Calculated properties

GaN, Al(Ga)–Ca(Ga) pair, charge 0, spin 1/2, about C1 symmetry, nucleus: Ga with 4 N at 1.93 to 1.95 Å, 3.38 Å from the atom with the most spin
functional: r²SCAN on HSE06 geometries
quadrupole coupling eQVzz/h of ⁶⁹Ga: -3.36 MHz
net spin on the atom (in its Voronoi cell): -0.002 electrons

β-Ga2O3 (C2/m), S on O's site next to a vacancy of O, charge +1, spin 1/2, on the O site with 3 Ga at a mean 1.91 Å and the O site with 3 Ga at a mean 1.91 Å, about C1 symmetry, nucleus: Ga with 5 O at 1.90 to 2.02 Å, 3.54 Å from the atom with the most spin
functional: DD-PBE0 on HSE06 geometries
remark: this charge is never the stable one
quadrupole coupling eQVzz/h of ⁶⁹Ga: 27.9 MHz
net spin on the atom (in its Voronoi cell): 0.058 electrons